Ir5Ta (space group C2/m) was studied in HSE, where its volume equals 14.5 Å³/atom.
Mg4ZnHgAs4 (space group P3m1) (2 + 2 superlattice) was studied in PET-OMat-S (machine-learned potential), where its volume equals 21.5 Å³/atom.
Within HSE, SSeSr4Te2 (space group Pmm2) is found to have a volume of 33.3 Å³/atom.
Within GGA-PBEsol, Au2LuMgZn2 (space group P-3m1) is found to have a volume of 17.9 Å³/atom.
Ta6AgAu (space group P4/mmm) (2 + 2 superlattice) was studied in r²SCAN, where its volume equals 17.8 Å³/atom.
Within MS-PBEl, Ba2O6TiZr (space group P4mm) (2:2 superlattice) is found to have a volume of 14.1 Å³/atom.
Within HSEsol, Ag2BaSiZn (space group Imm2) is found to have a volume of 22.1 Å³/atom.
Cu2Hf2P2SiSn (space group P-4m2) was studied in HSE, where its volume equals 16.1 Å³/atom.